DFT results

## (100) rutile MoO2 surface, d_slab = 11.7 Å
PBE results
net magnetic moment: 0.65 μB/atom

## BaMoS4 (I41/a), (001) surface, 4.1 Å film
PBEsol results
surface energy: 0.19 J/m2

## 1T-HfS2 (P-3m1), sheet, 4 layers
PBE+D3(BJ) results
cleavage energy: 0.43 J/m2

## monoclinic Sc5InN6 (C2/m)
RPBE results
remark: doubtful: it includes the strain energy of another functional's geometry
formation energy: -1.56 eV/atom

## (110) Pd surface, d_slab = 8.4 Å
PBE results
surface energy: 1.68 J/m2
measured: Pd (fcc, Fm-3m): mean surface energy = 2.1 J/m²

## Ga4Al2P5N (C2), neutral Ga vacancy (next to 4 P), 36-atom cell, from the pure elements
AM05 results
remark: doubtful: it includes the strain energy of another functional's geometry
formation energy: 4.00 eV

## (110) tetragonal Fe2CoNi surface (P4/mmm), d_slab = 6.1 Å
PBE results
net magnetic moment: 2.01 μB/atom

## trigonal ordered Hg0.5Zn0.5S (P3m1), Cd at the Zn position (CdZn), site fraction 1/9
PBEsol results
lattice constant a: 3.972 Å
lattice constant c: 6.591 Å
mean distance from the doped site to its 4 nearest neighbours: 2.535 Å
change in volume per atom: 1.444 %

## Hf2SeSTe2, 2D sheet
HSE06 results
remark: doubtful: it includes the strain energy of another functional's geometry
energy of mixing from HfSeTe and HfSTe as such sheets: -2.793 meV/atom

## hexagonal ScCu2N2Cl (P-6m2)
AM05 results
density of states within about 0.2 eV of the Fermi level: 0.890 states/eV per atom

## (001) orthorhombic YIn2N3 surface (Immm), d_slab = 10.0 Å
PBE results
mean distance to the nearest neighbour: 2.269 Å
distance between the film's outermost nuclei: 8.233 Å
shortest distance between two atoms: 2.244 Å

## Au4Ag, (001) film, about 7 Å thick ({110} on the underlying cubic axes), with Ni for the outermost Au
PBE results
calculated band gap: 0.00 eV

## (001) gamma-LiAlO2 surface, d_slab = 6.3 Å
PW91 results
electron affinity: 2.54 eV

## trigonal ScCu2InO4 (P-3m1), Zn at the Cu position (ZnCu), dopant: Zn, 12.5%
revPBE results
remark: doubtful
net spin moment of the cell: 0.000 μB
largest spin moment on one atom: 0.000 μB

## Si9Ge3N16 (P1), neutral N vacancy (site 6 of 16), 28-atom cell, from the pure elements
MACE-MPA-0 (machine-learned potential) results
formation energy: 3.53 eV

## trigonal TiGeSi2C2Sn2 (P3m1)
PBEsol results
remark: doubtful: it includes the strain energy of another functional's geometry
energy of mixing from GeSiCSn and TiSiCSn in the P3m1 structure: 33.39 meV/atom